| crystal | symmetry | method | n (E ∥ a) | index of refraction for b-polarized light | nc |
|---|---|---|---|---|---|
| Sc2TiO5 | Cmc21 | r2SCAN meta-GGA | 2.103 | 2.112 | 2.075 |